First-principles data

Within harmonic transition-state theory on optB88-vdW//rev-vdW-DF2, the reaction Ru(Me-amd)* + O* → Ru* + CH3NC(CH3)(O)NCH3* on Ru(10-15) (Me-amd: N,N'-dimethylacetamidinate) (remark: the same calculation in rev-vdW-DF2 missed its lab check on barriers; the saddle has no imaginary mode on a rigid slab; the saddle is only one stage's, and another may be higher; the barrier may be too low, as DFT didn't follow the whole path; DFT didn't follow the whole path) is found to have a common logarithm of the rate constant of the forward reaction in s⁻¹ per site, at 200 °C and unit coverages of -14.6, a common logarithm of the rate constant of the forward reaction in s⁻¹ per site, at 300 °C and unit coverages of -10.0, a common logarithm of the rate constant of the forward reaction in s⁻¹ per site, at 400 °C and unit coverages of -6.8 and a log10(k$_{rev}$/s⁻¹) at 300 °C, per site at unit coverages of 3.3.
Within PBEsol (partly with r²SCAN force constants) + T-matrix, Ge on Mg's site in MgO (Fm-3m) (neutral) (remark: not checked against measurements) is found to have a resonance frequency for phonon scattering of 4.6 THz.
Within harmonic transition-state theory on rev-vdW-DF2, the fragmentation Ta(NH$_2$)F$_5$(a) → TaF$_5$(a) + NH$_2$(a) on (10-11)-oriented ε-TaN with nitrogen termination (remark: this method missed its lab check on barriers; a bond is so stretched that an adsorbate may be little more than its pieces; the barrier may be far too high, as the path may not begin at the reactant's lowest pose) is found to have a log10 of the forward rate coefficient in s⁻¹ at 200 °C of 3.8, a log10 of the forward rate coefficient in s⁻¹ at 300 °C of 5.7 and a log10 of the forward rate coefficient in s⁻¹ at 400 °C of 7.0.
Within hybrid DFT (HSE06), GaN (wurtzite), Be content 25% and Hf content 25% of cation sites (cell and ions relaxed to zero stress, single Ga$_{24}$Be$_{12}$Hf$_{12}$N$_{48}$ SQS cell) (remark: not checked against measurements) is found to have a piezoelectrically stiffened longitudinal sound velocity along the c axis of 6.23 km s⁻¹.